First-principles data

At the r²SCAN+D3(BJ) level, ZrSn₄S₉Te in P3m1 shows a volume of 24 Å³/atom.

According to DFT (r2SCAN), Mo₃Rh₂Pt intermetallic in P6̄m2 has a density of states within about 0.2 eV of the Fermi level of 0.832 states/eV per atom.